Computed values

Within PBEsol, Ti incorporated on the vanadium sublattice (14-fold site) in rhombohedral V2Ru3Fe3 in R3m (1 in 8) is found to have a lattice constant a of 4.144 Å, a cell parameter along the c axis of 20.30 Å, an average bond length at the dopant site (14 nearest neighbors) of 2.710 Å and a volume change per atom of 0.520 %. Within r2SCAN+D3(BJ), monoclinic TlAu3O6 in C2/m is found to have a lattice constant a of 10.59 Å, a unit-cell edge length b of 6.728 Å and a cell parameter along the c axis of 4.081 Å. Within PBEsol, Cl incorporated on the Se sublattice in triclinic Pb2Sn2SeTe3 in P1 (1 in 4) is found to have a lattice constant a of 4.447 Å, a unit-cell edge length b of 7.656 Å, a cell parameter along the c axis of 7.752 Å, an average bond length at the dopant site (6 nearest neighbors) of 3.171 Å and a volume change per atom of 0.523 %. Within PBEsol, monoclinic HfW2Sn in P2_1/m is found to have a lattice constant a of 4.523 Å, a unit-cell edge length b of 3.335 Å, a cell parameter along the c axis of 9.972 Å, a ρ_calc of 15.06 g/cm3, a mean NN distance of 2.755 Å and a mean interatomic distance between tungsten and its 8 nearest neighbouring atoms of 2.804 Å. Within r2SCAN+D3(BJ), P substituting for Se (next to 3 Mo) in NbMoS3Se in Cm (1 in 6) is found to have a lattice constant a of 12.28 Å, a unit-cell edge length b of 3.293 Å, a cell parameter along the c axis of 11.39 Å, an average bond length at the dopant site (3 nearest neighbors) of 2.403 Å and a volume change per atom of -1.150 %. Within r²SCAN, Sb incorporated on the Zr sublattice in monoclinic K2Li2ZrTe4 in C2 (1 in 4) is found to have a lattice constant a of 6.576 Å, a unit-cell edge length b of 14.63 Å, a cell parameter along the c axis of 6.563 Å, an average bond length at the dopant site (4 nearest neighbors) of 2.827 Å and a volume change per atom of 0.449 %. Within r²SCAN, Pt substituting for Mo in La2MoO6 in I41/acd (1 in 4) is found to have a lattice constant a of 5.778 Å, a cell parameter along the c axis of 32.39 Å and a volume change per atom of 0.037 %. tetragonal MgAg5Zn in P4/mmm was studied in r²SCAN, where its lattice constant a equals 4.146 Å and its cell parameter along the c axis equals 7.291 Å. P incorporated on the O sublattice (site 3 of 4) in orthorhombic SnGe3O8 in Pmmm (1 in 32) was studied in r²SCAN, where its lattice constant a equals 3.019 Å, its unit-cell edge length b equals 6.464 Å, its cell parameter along the c axis equals 6.423 Å, its average bond length at the dopant site (3 nearest neighbors) equals 2.093 Å and its volume change per atom equals 4.099 %. Within rVV10, Ta incorporated on the Nb sublattice (site 2 of 3) in monoclinic Nb3WSeTe7 in Cm (1 in 9) is found to have a lattice constant a of 6.352 Å, a unit-cell edge length b of 3.667 Å, a cell parameter along the c axis of 27.81 Å, an average bond length at the dopant site (6 nearest neighbors) of 2.824 Å and a volume change per atom of 0.096 %. Within PBEsol, cubic Fe3SnC in Pm-3m is found to have a lattice constant a of 3.782 Å. In the lab, it shows a = 3.86 Å (perovskite). Sn substituting for Al in Mg2RhAl4Ge2 in C2/m (1 in 16) was studied in PBEsol, where its lattice constant a equals 5.780 Å, its unit-cell edge length b equals 5.776 Å, its cell parameter along the c axis equals 10.17 Å, its average bond length at the dopant site (11 nearest neighbors) equals 2.897 Å and its volume change per atom equals 1.791 %. Within r²SCAN, Bi incorporated on the Se sublattice in tetragonal Mg2CdHgSe4 in I-42m (1 in 16) is found to have a lattice constant a of 6.064 Å, a cell parameter along the c axis of 12.27 Å, an average bond length at the dopant site (4 nearest neighbors) of 2.825 Å and a volume change per atom of 1.863 %. Within r²SCAN, Au incorporated on the Ge sublattice in tetragonal Sn4GeTe5 in I4 (1 in 4) is found to have a lattice constant a of 9.903 Å, a cell parameter along the c axis of 6.374 Å, an average bond length at the dopant site (5 nearest neighbors) of 2.980 Å and a volume change per atom of -1.635 %. Ba2Sr7 in P-3m1 was studied in r²SCAN, where its lattice constant a equals 6.887 Å and its cell parameter along the c axis equals 12.61 Å. tetragonal La2PdAu3Ge4 in P-4m2 was studied in r²SCAN, where its lattice constant a equals 4.459 Å and its cell parameter along the c axis equals 10.41 Å. Within r²SCAN, Cd substituting for Pd in L12 TiPd3 in Pm-3m (1 in 24) is found to have a lattice constant a of 3.908 Å, an average bond length at the dopant site (12 nearest neighbors) of 2.810 Å and a volume change per atom of 1.156 %. Within r²SCAN, Ag substituting for Mg in MgScCu4 in F-43m (12.5% Ag) is found to have a lattice constant a of 6.993 Å, an average bond length at the dopant site (16 nearest neighbors) of 2.916 Å and a volume change per atom of -0.381 %. As incorporated on the P sublattice (6-fold site) in hexagonal TiCr6P4 in P-6m2 (25% As) was studied in PBEsol, where its lattice constant a equals 7.112 Å, its cell parameter along the c axis equals 3.089 Å, its average bond length at the dopant site (6 nearest neighbors) equals 2.413 Å and its volume change per atom equals 3.179 %. Within r²SCAN, Ga incorporated on the Hg sublattice (site 1 of 2) in rhombohedral MgHg2Zn2Te5 in R3m (1 in 8) is found to have a lattice constant a of 4.499 Å, a cell parameter along the c axis of 55.21 Å, an average bond length at the dopant site (4 nearest neighbors) of 2.708 Å and a volume change per atom of -0.114 %. monoclinic InGa3N3As in Cm was studied in r²SCAN, where its lattice constant a equals 12.71 Å, its unit-cell edge length b equals 3.514 Å and its cell parameter along the c axis equals 5.992 Å. triclinic Cd3Zn3SeTe5 in P1 was studied in r²SCAN, where its lattice constant a equals 4.420 Å, its unit-cell edge length b equals 7.681 Å and its cell parameter along the c axis equals 11.74 Å. TaRuCoAl in F-43m was studied in r²SCAN, where its lattice constant a equals 6.060 Å. Within r²SCAN, Zn incorporated on the Pd sublattice in orthorhombic TiPdSi in Pnma (12.5% Zn) is found to have a lattice constant a of 6.319 Å, a unit-cell edge length b of 3.776 Å, a cell parameter along the c axis of 7.384 Å, an average bond length at the dopant site (12 nearest neighbors) of 2.742 Å and a volume change per atom of -0.102 %.